Computed values

rhombohedral NiMnAs₂O₆ (R3m) | DFT-LDA (remark: doubtful: the cell and its end members may not have kept one structure) | ΔE_mix vs. R3m MnAsO₃ and R3m NiAsO₃ -35.15 meV per atom